## p(2×2)-O/Pt(111) (0.25 ML, fcc hollow), C atom (in C2H3O; bonded to 3 H and C) of reacted acetic acid (split into C2H3O (on O and Pt) and OH (on Pt)), 0.94 nm⁻² coverage
r2SCAN ΔSCF on r2SCAN+rVV10 geometries results
remark: other products may be lower
BE(C 1s) relative to the Fermi edge with single-line experimental calibration: 284.35 eV

## clean Mo(110), band of the antisymmetric C-H stretch of CH3 bonded to three Mo (the higher in wavenumber of 2 such; one mode per cell) at the reacting site before the step Me* + H* → CH4 (earlier: CH4 dissociates at a bond to H), in-plane cell area of 1.1 nm²
rev-vdW-DF2 results
remark: not checked against measurements
infrared intensity I⊥ (per cell, field perpendicular to the surface plane): 0.2 km/mol

## amorphous gallium-zinc oxide (2:1 Ga:Zn), O atom (bonded to 2 Ga and 1 Zn at 1.84 to 1.99 Å) (the lower in coupling of 2 such), pristine, quenched model 4
HSE06 on r2SCAN geometries results
remark: such values missed their lab check; a learned potential made the glass
NQCC C_Q for ¹⁷O: 4.30 MHz

## gas-phase insertion reaction of SiHCl with TaF5 giving Ta(SiHClF)F4
CCSD(T)//ωB97X-D3(BJ) results
remark: the same calculation in ωB97M-V missed its lab check on transition metals' reaction enthalpies
ΔHr(T = 298 K): -138.8 kJ mol⁻¹

## a bilayer of HfSSe (S-Hf-Se from the bottom) on GaSe sliding from AbbA BcA to AbbA CaB stacking, sites lettered from the bottom, anions in capitals, strained to a common lattice
DFT (LDA) results
remark: not checked against measurements; the LDA lacks long-range dispersion
interlayer binding energy (in AbbA BcA stacking): 10.36 meV/Å²

## β-Si3N4 (P63/m), C on Si's site next to Hf on Si's site, charge -3, spin 1/2, about C1 symmetry, nucleus: N with 3 Si at 1.69 to 1.81 Å, 2.67 Å from the atom with the most spin
PBEsol on HSE06 geometries results
a_iso(¹⁴N): 13.0 MHz
¹⁴N anisotropic hyperfine constant b (A∥ = a + 2b): 1.34 MHz
quadrupolar coupling constant CQ for nitrogen-14: -2.03 MHz
spin density integrated over the atom's Voronoi cell: 0.031 electrons

## amorphous In-Ga-Zn oxide (In:Ga:Zn = 1:1:2), O atom (bonded to 2 In and 1 Ga; 2.85 Å from the defect) at an O vacancy with one H 3.4 Å away (charge -1; as H on metal; the missing O was bonded to 1 Ga and 3 Zn; the metals nearest to the vacant site are Zn at 1.5 Å, Ga at 1.6 Å, Zn at 2.8 Å, Zn at 3.3 Å and Zn at 3.4 Å)
HSE06 on r2SCAN geometries results
remark: such values missed their lab check; a learned potential made the glass; metals trap two of the electrons, and in HSE06 such forms are almost never as stable as charge +1
NQCC C_Q for ¹⁷O: 5.21 MHz

## In2O3 in the amorphous state, O atom (bonded to 4 In; 3.44 Å from the defect) at interstitial H (charge -1; as H on metal; nearest metals In at 2.0 Å, In at 2.1 Å, In at 2.4 Å, In at 2.8 Å and In at 3.3 Å)
LAK on r2SCAN geometries results
remark: such values missed their lab check; a learned potential made the glass; usually not the lowest form at this charge
NQCC C_Q for ¹⁷O: -2.01 MHz

## non-crystalline SiO2 with free OH at an areal density of 1.4 nm⁻², etch step (*O)Si(OH)3 + H2O(g) → *OH + Si(OH)4(g) (H2O breaking the last Si-O back bond; once the site has reacted with 2 H2O), surface Si with pre-reaction bonds to O of 1.62, 1.63, 1.63 and 1.64 Å, of which the 1.64 Å one breaks, lateral cell area 1.45 nm²
HSE06-D3(BJ)//r2SCAN+rVV10 results
remark: r2SCAN+rVV10 missed its lab check on barriers; a higher saddle may lie on the way; one patch of a glass that a learned potential made; one site of one small amorphous model; the barrier may be largely the molecule's release from another site; the surface is metastable, as it has a lower form
ΔE‡ relative to the adsorbed reactants: 2.03 eV
TS energy relative to isolated reactants: 0.78 eV
backward barrier from the surface-bound products: 1.07 eV
overall energy barrier (largest increase from any state to a subsequent one, including desorption): 2.11 eV

## wurtzite AlN (P6_3mc, hexagonal), Ti_Al-Zr_Al pair, charge 0, spin 1, about Cs symmetry, nucleus: N with 2 Al at 1.83 Å, 1 Zr at 2.03 Å and 1 Ti at 2.10 Å, 2.1 Å from the atom with the most spin
PBEsol on HSE06 geometries results
remark: the ground state is unsure
a_iso(¹⁴N): -2.91 MHz
¹⁴N anisotropic hyperfine constant b (A∥ = a + 2b): -0.97 MHz
quadrupolar coupling constant CQ for nitrogen-14: -1.02 MHz
spin density integrated over the atom's Voronoi cell: 0.098 electrons

## h-BN (P63/mmc), B on N's site next to N on B's site, at the measured lattice, charge -1, spin 1/2, about C1 symmetry, nucleus: B with 3 N at 1.41 to 1.43 Å, 2.37 Å from the atom with the most spin
DD-PBE0 on HSE06 geometries results
remark: this charge is never the stable one
isotropic hyperfine parameter a for ¹¹B: 2.75 MHz
¹¹B anisotropic hyperfine constant b (A∥ = a + 2b): 2.07 MHz
e²qQ/h for ¹¹B: 3.71 MHz
spin density integrated over the atom's Voronoi cell: 0.034 electrons

## trigonal Ta2C (P-3m1, trigonal), solute Pd atoms, chemical-potential range limited by precipitation of the pure elements or by vacancies forming spontaneously, without other compounds as competing phases
RPBE on r2SCAN geometries results
remark: the same calculation in r2SCAN missed its lab check
activation energy for Ta-vacancy-mediated diffusion at equilibrium under Ta-rich conditions, referenced to the most stable site: 7.50 eV
activation energy for Ta-vacancy-mediated diffusion at equilibrium under C-rich conditions, referenced to the most stable site: 6.51 eV

## clean Al(111), reaction GeH4 → GeH3* + H* (dissociative adsorption), A = 1.10 nm² per surface cell
transition-state theory on rev-vdW-DF2//r2SCAN+rVV10 results
remark: r2SCAN+rVV10 missed its lab check on barriers
base-10 logarithm of the per-site rate (s⁻¹, per free site) of barrier crossing from the gas at 1 Torr and 100 °C: -1.7
base-10 logarithm of the per-site rate (s⁻¹, per free site) of barrier crossing from the gas at 1 Torr and 200 °C: -0.6
base-10 logarithm of the per-site rate (s⁻¹, per free site) of barrier crossing from the gas at 1 Torr and 300 °C: 0.2
base-10 logarithm of the per-site rate (s⁻¹, per free site) of barrier crossing from the gas at 1 Torr and 400 °C: 0.8
log10 of the surface reaction rate constant in s⁻¹, starting from the adsorbed state, at 100 °C: 4.5
log10 of the surface reaction rate constant in s⁻¹, starting from the adsorbed state, at 200 °C: 6.0

## zircon (ZrSiO4), Al_Si-N_O pair, C1 geometry, q = +3
HSE06 at r2SCAN's lattice results
bond length r(N–O) in the defect centre: 1.149 Å

## gaseous HfF(OH)2, name: fluorodihydroxohafnium
binary-encounter-Bethe (BEB) theory on G0W0 levels//ωB97X-D3(BJ) results
remark: not checked against measurements
total ionisation cross section σ_ion for 50 eV electrons: 9.05 Å²
total ionisation cross section σ_ion for 70 eV electrons: 9.86 Å²
total ionisation cross section σ_ion for 100 eV electrons: 9.95 Å²
total ionisation cross section σ_ion for 200 eV electrons: 8.41 Å²
total ionisation cross section σ_ion for 500 eV electrons: 5.22 Å²
total ionisation cross section σ_ion for 1000 eV electrons: 3.24 Å²

## amorphous InGaZnO4 with a surface OH density of 6.9 nm⁻², band of the rock of CH3 bonded to C (mixed with the C-C stretch of CH3 bonded to C; the 3rd highest in wavenumber of 3 such; 2 modes per cell) at the reacting site before the step O-SiH2(NHtBu)* + H2O → O-SiH2(OH)* + tBuNH2 (earlier: SiH2(NHtBu)2 binds at O-H and loses NHtBu as tBuNH2), in-plane cell area of 1.2 nm²
DFT (PBEsol) results
remark: such values missed their lab check in r2SCAN+rVV10; one small patch, and a learned potential made the glass
intensity-weighted harmonic frequency ΣI_iω_i/ΣI_i: 906 1/cm

## AuAl2 (Fm-3m), C at a vacancy of Au near Au on Al's site
DFT (r2SCAN) results
distance from the C defect atom to the nearest Au site of the perfect lattice: 0.82 Å

## monoclinic HfO2 (P21/c), N on O's site next to a vacancy of O, on the O site with 4 Hf neighbours at a mean 2.20 Å and the O site with 4 Hf neighbours at a mean 2.20 Å, net spin 0 μB at charge -1 and 1 μB at charge -2, in a metastable form at charge -2
DFT (r2SCAN) results
remark: the pair isn't bound at some charges; one charge would lose its carrier to a band; this method missed its lab check
(-/2-) double acceptor level above the valence band: 4.77 eV
(-/2-) double acceptor level below the conduction band: -0.19 eV

## 4H-SiC (P6_3mc, hexagonal), vanadium-on-silicon substitution adjacent to a carbon interstitial, 4H polytype, charge +1, spin 1, on the quasi-cubic site of Si, about C3v symmetry, nucleus: Si with 4 C at 1.86 to 1.92 Å, 3.93 Å from the atom with the most spin, mean of 3 alike
hybrid DFT (HSE06) results
remark: the ground state is unsure
spin density integrated over the atom's Voronoi cell: 0.021 electrons
atomic s spin population ρs (PAW sphere): 0.003 electrons
p-orbital spin population in the atom's PAW sphere: 0.009 electrons
d-orbital spin population in the atom's PAW sphere: 0.005 electrons

## sapphire (Al2O3), Ta_Al, spin-polarized, total moment 3 μB at charge state -1 and 2 μB at charge state -2
DD-r2SCAN results
remark: one vibration describes it poorly; from an extrapolated curve; such barriers missed their lab check, and real ones can be far lower
classical thermal barrier for electron capture from the 1D configuration-coordinate model, starting charge state -1: 0.71 eV
Marcus barrier height for electron trapping at the defect with charge -1: 0.22 eV

## zinc-blende InAs (F-43m), interstitial Co
hybrid DFT (HSE06) results
shortest Co–As separation, defect charge +2: 2.54 Å
shortest Co–As separation, defect charge +1: 2.48 Å

## Ge diffusion within the Σ5 symmetric tilt grain boundary with (310) boundary plane and [001] tilt axis in fcc Rh
DFT (PBEsol) results
remark: the same calculation in r2SCAN missed its lab check
segregation energy relative to the most stable site in bulk Rh (negative = favourable): -0.67 eV

## bare tetragonal SrTiO3(001), SrO-ended, after 7.4 O per nm² were each replaced by 2 Cl, removal of one surface atom as SrCl2(g), surface area of 1.21 nm² per cell
HSE06//r2SCAN+rVV10 results
remark: not checked against measurements; a rebuilt layer, which a real surface needn't reach; an upper bound
E_rem, lowest value among the sites found, any ligands sourced from the surface: 3.42 eV

## near-interface N vacancy with incorporated Cl in the Si2N2O/Si(001) stack, 0.2 Å from interface 1 on the Si side
hybrid DFT (HSE06) results
remark: one site in one model; this method missed its lab check
isotropic Si-29 hyperfine coupling constant of the atom with the largest spin density, charge state +1: -182.8 MHz